DFT results

Formula, Space group, System, Theory, Remark, Result, experimental value
Ba2YInTe5, Cmc21, -, DD-RSH-CAM with spin-orbit coupling, -, calculated excess of the least direct gap over the band gap by DD-RSH-CAM 0.00 eV, -
stannite Cu2FeSnTe4, -, -, DFT (r2SCAN), -, largest atomic moment 3.28 μB; magnetisation 0.00 T; lead of parallel spins over the best other order -25 meV per magnetic atom, -
orthorhombic Ca3Rh2Bi3, "Cmcm, No. 63", -, r2SCAN+rVV10, -, density 7.87 g/cm³; energy above competing phases 40 meV/atom; cohesive energy 3.96 eV/atom; states at Fermi level 0.46 per eV per atom, -
orthorhombic Sr3In2Ge, "Cmcm, No. 63", -, linear response in r2SCAN, -, electron-phonon coupling λ 0.29, -
pyrite-type CdSe2, -, "temperature: 300, bands: hse06, doping: 19", r2SCAN's bands fitted to HSE06's (with spin-orbit coupling), -, "band gap of the bands used, in HSE06 with spin-orbit coupling, negative for an overlap 1.47 eV", -
monoclinic Y4Pd2InGe4(20-1) slab, "C2/m, No. 12", -, DFT (r2SCAN), -, surface energy 1.3 J/m2, -
orthorhombic Ba11(CN2)2N6, "Pnn2, No. 34", "temperature: 900, bands: hse06, carriers: holes, doping: 19", "AMSET without the carriers' screening of phonons (r2SCAN's bands fitted to HSE06's, with spin-orbit coupling)", -, mobility of holes at 900 K by AMSET 0.0 cm²/(V s); mobility of holes at 900 K by AMSET along the second-best axis 0.0 cm²/(V s); share of polar phonons in the pure crystal's scattering of holes at 900 K 98 %; rate at which polar phonons scatter holes in the pure crystal at 900 K 990.4 per ps; mobility with 10¹⁹ holes per cm³ at 900 K by AMSET 0.0 cm²/(V s); conductivity with 10¹⁹ holes per cm³ at 900 K by AMSET 1 S/cm, -
monoclinic Sb2TeSe2, "C2/m, No. 12", -, "strained cells' levels (r2SCAN, without spin-orbit coupling)", -, electrons' deformation potential 2.9 eV, -
tetragonal Ba2S3, "I4_1md, No. 109", -, hybrid DFT (HSE06), -, calculated least direct gap 2.57 eV, -
Sn2SeS, Pmn21, "temperature: 600, bands: hse06, carriers: holes, doping: 19", "strained cells' levels (r2SCAN, without spin-orbit coupling)", -, holes' deformation potential 4.1 eV, -
Ba3Ir(CN)3, P63/m, -, DFT (r2SCAN), -, bulk modulus 55 GPa, -
tetragonal Sc2AgSi2, "P4/mbm, No. 127", -, DFT (r2SCAN), -, bulk modulus 104 GPa, -
tetragonal VCo4Zn3, "P4/mmm, No. 123", -, DFT (r2SCAN), -, volume 12 Å³/atom, -
RbSnTe3, P-1, -, hybrid DFT (HSE06), -, calculated band gap 1.4 eV, -
ScCo, Pm-3m, -, DFT (r2SCAN), -, density 5.58 g/cm³; energy above competing phases -77 meV/atom; cohesive energy 4.67 eV/atom; states at Fermi level 0.28 per eV per atom, -
orthorhombic TmNiGe2, "Cmcm, No. 63", -, DFT (r2SCAN), 4f moments left out, net magnetic moment 0.0 μB/atom, -
hexagonal Sc6Ni2Si, "P-62m, No. 189", -, "r2SCAN, from the optical spectrum", -, plasma energy of the free electrons 2.09 eV, -
Mg2Ta2O7, C2/m, -, DFT (r2SCAN), -, formation energy -3.0 eV/atom, -
tetragonal Ti4MoTe4, "I4/m, No. 87", "wavelength: 633, thickness: 10", DFT-PBEsol, -, mean absorption of a small sphere in water from 400 to 700 nm 15.1 μm² per μm³; mean absorption of a small sphere in water from 700 to 1350 nm 5.5 μm² per μm³; mean ε2 of the transitions between bands from 800 to 2500 nm 33.2, -
tetragonal CuGa5Se4S4, "P-42m, No. 111", -, DD-r2SCANH with spin-orbit coupling, -, calculated band gap 1.8 eV, "CuGa5Se4S4 (phase not stated): band gap = 1.6 eV (film, spray-pyrolysed)"
orthorhombic Nb2BC, "Cmcm, No. 63", -, DFT (r2SCAN), -, net magnetic moment 0.0 μB/atom, -
trigonal LiYCu2Ge2, "P-3m1, No. 164", -, DFT (r2SCAN), -, shear modulus 52 GPa; Young's modulus 131 GPa, -
PtAsP, P213, -, r2SCAN+rVV10, -, shear modulus 117 GPa; Young's modulus 287 GPa, -
Co3Pd4, C2/m, -, DFT-PBEsol, -, bulk modulus 210 GPa, -